Simulation summary

| crystal | symmetry | case | functional | remark | result |
|---|---|---|---|---|---|
| tetragonal potassium gold aluminum iodide (K2AuAlI6) | #123 | 2 GPa | WC | - | DOS within ~0.2 eV of EF 0.093 states/eV per atom |
| tetragonal tin copper oxide (Sn3CuO4) | #99 | - | LDA | doubtful: the run may have ended in a false, metastable or unconverged electronic or spin state | DOS within ~0.2 eV of EF 0.352 states/eV per atom; spin polarization near the Fermi level 4.07 %; maximum local spin moment 0.164 μB |